First-principles data

LDA gives CsKMg2SbAs [Imm2] (remark: doubtful: it includes the strain energy of another functional's geometry) an excess enthalpy over a mechanical mixture of P4mm CsKMg₂Sb₂ and P4mm CsKMg₂As₂ of 10.53 meV per atom.